Computed values

the surface reaction SiCl₂F* → SiCl₂* + F* on the Si-terminated MnP-type RhSi(011) surface (axes b < a < c) was studied in harmonic transition-state theory on RPBE//rev-vdW-DF2, where its log10(k1/s⁻¹), forward step, T = 200 °C equals 9.9, its log10(k1/s⁻¹), forward step, T = 300 °C equals 10.4, its log10(k1/s⁻¹), forward step, T = 400 °C equals 10.7 and its log10 of the backward rate constant in site⁻¹ s⁻¹ at 300 °C and unit coverages equals 4.8.
A C atom (in C4F6, which has no bond to the surface; bonded to F and 2 C; one of 2 alike) of reacted octafluorocyclobutane (split into C4F6 (with no bond to the surface) and 2 × F (on Si)) on pristine p(2×2)-reconstructed Si(100) with buckled dimers (adsorbate coverage of 0.85 per nm²) was studied in r²SCAN on r²SCAN+rVV10 geometries (remark: other products may be lower; less sure, as electrons probably drifted into a level that the hole pulls down), where its final-state Bader charge of C, including the core-hole charge equals -0.32 e and its core-hole-induced increase in the adsorbate's Bader electron count (overestimates CT) equals 0.11.
Within r2SCAN meta-GGA, Ru on Mo's site in Mo2N (I41/amd) (rich limits set by the pure elements or spontaneous vacancies, ignoring other compounds) (remark: not checked against measurements; the host's order may not be its lowest; the perfect host can distort, which makes this less sure; may not be converged with the cell's size) is found to have a defect formation energy of dissolved Ru, Mo-rich chemical potentials, bulk Ru reference of 0.22 eV and a defect formation energy of dissolved Ru, N-rich chemical potentials, bulk Ru reference of 0.20 eV.
a two-atom system of uncharged Ti and Te in free space (lowest-lying electronic state obtained) was studied in scalar-relativistic r²SCAN, where its E_HOMO at R = 0.25 Å equals -2.06 eV, its E_HOMO at R = 0.3 Å equals -5.11 eV, its E_HOMO at R = 0.35 Å equals -5.14 eV, its E_HOMO at R = 0.4 Å equals -5.24 eV, its E_HOMO at R = 0.45 Å equals -5.00 eV and its E_HOMO at R = 0.5 Å equals -5.37 eV.
Within RPBE on rescaled rev-vdW-DF2 geometries, one Ru-for-Si substitution 1.9 Å deep in TaSi₂(101̄2) with Si termination (remark: the same calculation in rev-vdW-DF2 missed its lab check on pure metals) is found to have a reaction energy ΔE for host + Ru(s) → Ru-substituted host + Si(s) of 1.07 eV and a segregation energy relative to the equivalent site 4.2 Å below the surface (negative if this site is favored) of -0.49 eV.
Cu on Si sites at the (211) twin boundary in C11b WSi₂ (areal solute density 1/0.85 nm⁻²) was studied in RPBE (remark: not checked against measurements), where its minimum segregation energy over all sites, relative to a substitutional site in bulk WSi₂ (negative if bound) equals -0.60 eV.
A Ga atom (neighbours O at 1.87, 1.90, 1.91, 1.96 and 1.99 Å; nearest metal Ga at 2.88 Å) in amorphous Ga2O3 (defect-free, quenched sample 2) was studied in r²SCAN ΔSCF (remark: not checked against measurements; a learned potential made the glass), where its gallium 2p core-level binding energy minus its mean value in the film without defects equals -0.07 eV.
β-Ga₂O₃ (space group C2/m) doped with 1.6×10²¹ cm⁻³ Ta (4.17% substitution on the Ga sublattice) (periodic supercell, dopant charge state q = 0, site next to 6 O, undoped r2SCAN cell parameters, SOC not included) was studied in r2SCAN meta-GGA (remark: not checked against measurements), where its EF relative to the CB edge (undoped host, equal number of excess electrons, jellium countercharge) equals 1.364 eV.
Within PBEsol ΔSCF on r²SCAN+rVV10 geometries, a C atom (in CO; bonded to O, and to O and Ir of the surface) of reacted dicobalt hexacarbonyl tert-butylacetylene (split into C10H10Co2O4 (on Ir), CO (on Ir and O) and CO2 (with O from the slab, with no bond to the surface)) on Ir(111) with a quarter monolayer of O adsorbed at fcc hollows in a (2×2) pattern (adsorbate coverage of 0.98 per nm²) (remark: not checked against measurements; other products may be lower) is found to have a core-level C 1s binding-energy shift (relative to C bonded to O and Co in gaseous CCTBA, after adding the adsorbate-free surface's work function) of -1.36 eV.
oxygen vacancy, low-density amorphous InGaZnO₄, 5.24 g/cc (EF at the CBM, referenced to ½O₂) was studied in r2SCAN meta-GGA (remark: a learned potential made the glass; not checked against measurements), where its sample-to-sample σ of the lowest-site formation energy plus long-range migration barrier, q = +2 equals 0.26 eV.
The reaction Al* + 3 F* + 2 HNMe2(g) → Al vacancy + AlF(NMe2)2(g) + 2 HF(g) at a top Al atom (originally bonded to 5 F) on glassy AlF₃ (surface area of 1.39 nm² per cell) was studied in HSE06-D3(BJ)//r²SCAN+rVV10 (remark: r2SCAN+rVV10 missed its lab check on which materials etch; one site of one small amorphous model), where its energy of the overall reaction per atom removed equals 5.81 eV.
Within r²SCAN+rVV10, ZrO₂ in the antipolar Pbca structure with a cation-site Ge doping level of 6.25% (epitaxially strained to the (001) plane of the polar phase at -1% biaxial strain, in its own lowest-energy orientation, single Zr₃₀Ge₂O₆₄ SQS) is found to have an ECN(Ge) of 5.8, an average bond length of Ge of 1.946 Å, an ECN(Zr) of 6.8, an average bond length of Zr of 2.145 Å, an ECN(O) of 3.3 and an average bond length of O of 2.126 Å.
Within harmonic transition-state theory on optB88-vdW//rev-vdW-DF2, the reaction SiH2N(C(CH3)(NCH3))(CH3)* → Me-amd* + SiH2* on Ni/Si-terminated NiSi(111) (Me-amd: N,N'-dimethylacetamidinate) (remark: the same calculation in rev-vdW-DF2 missed its lab check on barriers) is found to have a log10(k1/s⁻¹), forward step, T = 200 °C of 4.3, a log10(k1/s⁻¹), forward step, T = 300 °C of 6.1, a log10(k1/s⁻¹), forward step, T = 400 °C of 7.3 and a log10 of the backward rate constant in site⁻¹ s⁻¹ at 300 °C and unit coverages of 3.8.
LiLuSn (P63mc) (r2SCAN structure) was studied in HSE06 + Boltzmann transport with a constant mean free path (remark: not checked against measurements; this method found a gap on its coarse mesh, which may be false), where its [ρ(B) − ρ(0)]/ρ(0) (orbital, B ⊥ J, mean of three axes, Bλ = 100 T nm) equals 13 %, its [ρ(B) − ρ(0)]/ρ(0) (orbital, B ⊥ J, mean of three axes, Bλ = 1000 T nm) equals 290 %, its orbital Δρ/ρ (B ∥ I, three-axis average, Bℓ = 100 T nm) equals 5.7 % and its orbital Δρ/ρ (B ∥ I, three-axis average, Bℓ = 1000 T nm) equals 56 %.
The reaction O-H* + Hf(OtBu)4 → O-Hf(OtBu)3* + tBuOH (Hf(OtBu)4 = tetrakis(tert-butoxo)hafnium) on amorphous Al2O3 with 7.2 OH per nm² (2.22 nm² cell) was studied in rev-vdW-DF2//r²SCAN+rVV10 (remark: r2SCAN+rVV10 missed its lab check on barriers; an approximate top, which may be no true saddle; includes a surface proton's move; one patch of a glass that a learned potential made; other bonds change too; the slab has a lower form), where its activation energy from the adsorbed state equals 0.25 eV.
Within scalar-relativistic LDA, a two-atom system of uncharged Cu and Sr in free space (lowest state identified, atoms colliding head-on, vs. initial relative kinetic energy) (remark: not checked against measurements) is found to have a minimum internuclear distance at a collision energy of 1 eV of 1.872 Å, a minimum internuclear distance at a collision energy of 3 eV of 1.741 Å, a minimum internuclear distance at a collision energy of 10 eV of 1.519 Å, a minimum internuclear distance at a collision energy of 30 eV of 1.285 Å, a minimum internuclear distance at a collision energy of 100 eV of 1.024 Å and a minimum internuclear distance at a collision energy of 300 eV of 0.805 Å.
Within optB88-vdW//rev-vdW-DF2, the reaction Co(tmeda)Cl* → Co(tmeda)* + Cl* on Al/Co-terminated CoAl(110) (tmeda: tetramethylethylenediamine) (remark: this method puts whole depositions too far uphill) is found to have a reaction energy E_rxn, non-interacting separate adsorbates of -0.66 eV.
Within r²SCAN ΔSCF on r²SCAN+rVV10 geometries, a surface Ru atom (bonded to H, O and 9 Ru; 1.1 Å below the adsorbate-free surface's top heavy atom) beside the adsorbed product of the step Ru(EtCp)2 → C14H17Ru* + H* (Ru(EtCp)2 dissociates at a C-H bond of an ethyl's CH3) on (0001) face of ruthenium with 25% of its hcp hollows filled by oxygen in a 2×2 superstructure (adsorbate coverage of 0.99 per nm²) (remark: its lab check passed, but had no case like this; the product may have lower forms) is found to have a binding energy of the Ru 3d5/2 photoemission line (zero at the Fermi level, calibrated using one measured line) of 279.98 eV, a XPS chemical shift of Ru 3d5/2 from the substrate component of -0.02 eV, an initial-state Ru 3d5/2 chemical shift referenced to the substrate signal of 0.09 eV and a ΔBE_final(Ru 3d5/2) vs. substrate peak of -0.11 eV.
Within binary-encounter-Bethe (BEB) theory on Hartree-Fock orbitals with an ωB97M-V threshold, gaseous WF4 (name: tungsten tetrafluoride) (remark: not checked against measurements; Hartree-Fock's electronic state may differ from DFT's) is found to have a total electron impact ionisation cross-section at 12 eV of 0.206 Å², a total electron impact ionisation cross-section at 15 eV of 0.519 Å², a total electron impact ionisation cross-section at 20 eV of 1.11 Å², a total electron impact ionisation cross-section at 30 eV of 3.33 Å², a total electron impact ionisation cross-section at 50 eV of 5.76 Å² and a total electron impact ionisation cross-section at 70 eV of 6.84 Å².
Within optB88-vdW//rev-vdW-DF2, *SiBr₃N(CH₃)₂ → *SiBr₂N(CH₃)₂ + *Br on C54-TiSi₂(111) (Si-terminated) (remark: the same calculation in rev-vdW-DF2 missed its lab check) is found to have a reaction barrier measured from the adsorbed reactant of 0.61 eV and a transition-state level on the energy profile, with the gas-phase reactant as zero of -0.25 eV.
A carbon interstitial in CuAu-ordered Ga₀.₅Al₀.₅As (atomically ordered alloy) was studied in HSE06 hybrid DFT, where its shortest C–As separation, defect charge +1 equals 1.79 Å, its shortest C–As separation, defect charge 0 equals 1.85 Å, its shortest C–As separation, defect charge -1 equals 1.95 Å and its shortest C–Ga separation, defect charge -2 equals 1.95 Å.
Within r²SCAN+rVV10//rev-vdW-DF2, the reaction Al(Me-amd)(CH3)2* → Al(Me-amd)(CH3)* + CH3* on Ni(111) (Me-amd: N,N'-dimethylacetamidinate) (remark: this method puts whole depositions too far uphill) is found to have a reaction energy E_rxn, non-interacting separate adsorbates of -0.45 eV.
Within ωB97X-D3(BJ), the reactant complex of the gas-phase oxidative addition Ir(C2H4)(acac) + H2O → IrH(C2H4)(acac)(OH) (singlet; acac: acetylacetonate) is found to have a length of the O–H bond that is cleaved in the reaction of 0.97 Å, a bond order (Mayer) of the O–H bond broken on going from reactants to products of 0.95, an Ir-O internuclear distance for the bond formed in going from reactants to products of 2.14 Å, an Ir-O Mayer bond order (bond formed by the reaction) of 0.40, an Ir-H internuclear distance for the bond formed in going from reactants to products of 2.52 Å and an Ir-H Mayer bond order (bond formed by the reaction) of 0.00.
Fluorine incorporated on the oxygen sublattice adjacent to a hydrogen interstitial in zircon (O₄SiZr) (lowest-energy configuration for each charge state) was studied in r2SCAN meta-GGA (remark: the pair may not be bound; not checked against measurements), where its lowest principal value of the defect elastic dipole, q = +2, Fermi energy at the valence-band maximum (expansion positive) equals -1.3 eV, its intermediate principal component of the defect elastic dipole in charge state +2, Fermi energy at the valence-band maximum, positive for a defect that expands the host equals 6.1 eV and its highest elastic dipole principal value for the defect with charge +2, Fermi level at the top of the valence band (expansion positive) equals 13.4 eV.
gas-phase dissociative attachment (e + IrCl(CO)₃ → CO + IrCl(CO)₂⁻) was studied in ωB97M-V//ωB97X-D3(BJ) (remark: not checked against measurements), where its thermochemical threshold Eth(0 K) equals -0.56 eV.
An O atom (bonded to 2 In, 1 Ga and 1 Zn; 2.79 Å from the defect) at an O vacancy holding two H (charge 0; as two H on metals; the missing O was bonded to 4 In; nearest metals In at 2.1 Å, In at 2.2 Å, In at 2.6 Å, In at 2.6 Å and In at 3.3 Å) in amorphous In-Ga-Zn oxide (In:Ga:Zn = 4:2:3) was studied in r2SCAN meta-GGA (remark: not checked against measurements; a learned potential made the glass; with the core hole its sign may differ), where its initial-state chemical shift of the O 1s binding energy from its mean in the defect-free film equals 0.12 eV and its defect-induced initial-state shift in the O 1s binding energy of the same atom equals 0.26 eV.
Fluorine incorporated on the oxygen sublattice adjacent to a hydrogen interstitial in monoclinic HfO₂ (P2₁/c) (charge +1, spin 1/2, on the O site with 3 Hf at a mean 2.08 Å, about C1 symmetry, nucleus: Hf with 7 O at 2.05 to 2.27 Å, 5.66 Å from the atom with the most spin) was studied in PBEsol on HSE06 geometries (remark: hardly checked against measurements for such a metal; this charge is never the stable one; the orbital term is left out, and may be large; the isotropic part lacks core polarization), where its isotropic hyperfine coupling constant of ¹⁷⁷Hf equals 16.8 MHz and its ¹⁷⁷Hf anisotropic hyperfine parameter b (A∥ = a + 2b) equals -0.49 MHz.
The reaction Si-O + HF → Si-F + H-O of one molecule with one Si-O bond in OSG network (SiCOH) of composition Si₃₀C₁₀O₅₅H₃₀ with a third as many CH3 groups as silicon atoms (a single typical 1.61 Å bond between the attacked Si (bound to 4 O) and the leaving O (bound to 2 Si, bond angle 132°)) was studied in transition-state theory on r²SCAN+rVV10 (remark: not checked against measurements; the glass is a bond-switching model; may be several orders of magnitude too high; the highest of 2 saddles; no tunnelling or back reaction), where its base-10 logarithm of the unimolecular rate constant in s⁻¹ for reaction of the pre-reactive complex at 25 °C equals -10.4 and its log10 of the reaction rate per bond in s⁻¹ at 25 °C, in equilibrium with the gas at 1 bar equals -10.6.
the gas-phase dissociation GaH3(PMe3) → GaH3 + PMe3 was studied in PBE0-D3(BJ)//ωB97X-D3(BJ) (remark: not checked against measurements), where its ΔE_diss(0 K) equals 1.11 eV.
Within ωB97M-V//ωB97X-D3(BJ), the gas-phase dissociative electron attachment e⁻ + GeCl3(OMe) → GeCl2(OMe) + Cl⁻ (remark: not checked against measurements) is found to have a thermochemical threshold Eth(0 K) of 0.29 eV.
wurtzite GaN with Nd on 4.17% of the cation sites (stress-free, one quasi-random Ga46Nd2N48 cell, uniform polarization reversal through the layered hexagonal structure) was studied in HSE06 on r²SCAN+rVV10 geometries (remark: 4f levels left out), where its calculated electronic band gap (at the transition state) equals 2.57 eV.
W (Im3̄m) (fully relaxed (110)[11̄0] shear deformation) was studied in r2SCAN meta-GGA (remark: this method missed its lab check), where its ideal shear strength τ_max (first peak of true stress vs. strain) equals 20.6 GPa and its τ_ideal/G equals 0.113.